When the reaction Mo((CH3)3CN)2(N(CH3)2)2(g) + 9 CH3CH2OH(g) → Mo(s) + 9 CH3CHO(g) + 2 N2(g) + 12 CH4(g) is calculated with RPBE//rev-vdW-DF2 (remark: this method missed its lab check, putting depositions too far uphill), the ZPE-uncorrected reaction energy (electronic energies only) is -2.81 eV, the free energy of reaction, ΔGr, at 200 °C and a partial pressure of 1 bar for each gas is -13.50 eV, the free energy of reaction, ΔGr, at 300 °C and a partial pressure of 1 bar for each gas is -15.38 eV and the free energy of reaction, ΔGr, at 400 °C and a partial pressure of 1 bar for each gas is -17.25 eV.